{"formula": "PdIr", "sg": "R-3m", "case": "-1.2% biaxial strain in the (0001) plane", "xc": "PET-OMat-S (machine-learned potential)", "volume [Å³/atom]": 14.6}
{"formula": "AlB7N8", "sg": "Pmm2", "xc": "GFN1-xTB (tight binding)", "remark": "doubtful: it relaxed to a cell whose proportions differ from the given one's by over 8%", "volume [Å³/atom]": 10.8}
{"formula": "HfZr2Ni3", "sg": "Amm2", "xc": "GGA-PBE", "volume [Å³/atom]": 16.6}
{"formula": "NaLaSn2O6", "sg": "Fm-3m", "xc": "r²SCAN0", "calculated band gap [eV]": 4.76}
{"formula": "Bi2RuFeO6", "sg": "R3", "xc": "MACE-MPA-0 (machine-learned potential)", "remark": "without LO-TO splitting", "top optical phonon [cm-1]": 394}
{"formula": "ordered Al0.75Ga0.25N", "sg": "P3m1", "case": "at 3 GPa", "xc": "GGA-PBE", "change in volume [%]": -1.530}
{"formula": "β-WP2", "case": "+0.5% biaxial strain in the (100) plane", "xc": "CHGNet 0.3.0 (machine-learned potential)", "energy relative to the unstrained cell [meV/atom]": 0.194, "mean in-plane stress, positive in tension [GPa]": 0.349}
{"formula": "HfSn2SiO8", "sg": "Cmmm", "xc": "GGA-PBEsol", "longest distance from Sn to its first shell of neighbours [Å]": 2.076}
{"formula": "rhodochrosite (MnCO3)", "sg": "R-3c", "case": "+2% biaxial strain in the (10-10) plane", "xc": "GGA-PBE", "largest spin moment on one atom [μB]": 4.830, "measured": "unstrained MnCO3 (calcite, R-3c): ordered moment 5 μB (for Mn)"}
{"formula": "rhombohedral perovskite KNbO3", "case": "+2% biaxial strain in the (0001) plane", "xc": "SCAN", "energy relative to the unstrained cell [meV/atom]": 8.409, "mean in-plane stress, positive in tension [GPa]": 5.288}
{"formula": "HfTe2", "sg": "P-3m1", "xc": "optB88-vdW", "volume [Å³/atom]": 31.7}
{"formula": "MnC2O6", "sg": "P21/c", "case": "spins alternating (001) planes", "xc": "LDA", "net moment [μB/atom]": 0.00}
{"formula": "In3NSb2", "sg": "P3m1", "case": "on the lattice of In3NAs2", "xc": "r²SCAN", "density of states within about 0.2 eV of the Fermi level [states/eV per atom]": 0.169}
{"formula": "HfGeO4", "sg": "P-4m2", "xc": "GGA-PBEsol", "energy of formation [eV/atom]": -2.43}
{"formula": "10H-ZnS", "sg": "P63mc", "case": "-1.5% uniaxial strain along [11-20]", "xc": "r²SCAN", "mean electron mass [m_e]": 0.20, "measured": "unstrained ZnS (phase not stated): electron mass 0.28 m_e (300 K)"}
{"formula": "antifluorite Be2C", "case": "+1.5% uniaxial strain along [110]", "xc": "HSE06@PBE", "calculated smallest direct gap [eV]": 4.876}